Calculated properties

1. CaAs (P6̄2m, hexagonal), holes: r2SCAN + spin-orbit coupling (remark: The undoped crystal's own electrons and holes change the coefficient by 10 μV/K or more up to 10¹⁹ per cm³ at 300 K, up to 10²⁰ at 600 K and up to 10²⁰ at 900 K, and the second set's often at heavier doping and lower temperature too. Those values, of which some even have their sign reversed, hang on the gap, and on giving electrons and holes the same relaxation time. r2SCAN can close a real gap. HSE06 gives these bands a gap of 0.27 eV) Seebeck coefficient (1e+18 cm⁻³ doping, 600 K) -141 uV/K, Seebeck coefficient (1e+19 cm⁻³ doping, 600 K) -119 uV/K, Seebeck coefficient (1e+20 cm⁻³ doping, 600 K) 82 uV/K, Seebeck coefficient (1e+21 cm⁻³ doping, 600 K) 57 uV/K
2. ZnInGaTe₂Se₂ (P1, triclinic): r2SCAN+rVV10 and r2SCAN (remark: signs depend on the cell's orientation) piezoelectric modulus e31 -0.04 C/m2, piezoelectric modulus e32 0.04 C/m2, piezoelectric modulus e33 -0.01 C/m2, piezoelectric modulus e34 0.01 C/m2, piezoelectric modulus e35 -0.04 C/m2, piezoelectric modulus e36 0.17 C/m2
3. Sr₃FeRhO₆ (R3̄c, rhombohedral): r2SCAN+U average on-site IFC (Sr) 126 N/m, average on-site IFC (Fe) 201 N/m, average on-site IFC (Rh) 547 N/m, average on-site IFC (O) 165 N/m
4. Ag₂HgSiS₄ (Pmn2₁, orthorhombic), mobile electrons: r2SCAN + spin-orbit coupling Seebeck coefficient (1e+18 cm⁻³ doping, 900 K) -441 uV/K, Seebeck coefficient (1e+19 cm⁻³ doping, 900 K) -256 uV/K, Seebeck coefficient (1e+20 cm⁻³ doping, 900 K) -105 uV/K